{"compound": "Ar at the Σ13 (320)[001] symmetric tilt grain boundary in fcc Cu", "system": "areal solute density 1/0.69 nm⁻²", "method": "DFT (PBEsol)", "remark": "the same calculation in r2SCAN missed its lab check", "solute segregation energy to the lowest-energy site from a substitutional site in bulk Cu (negative if bound) [eV]": -1.48}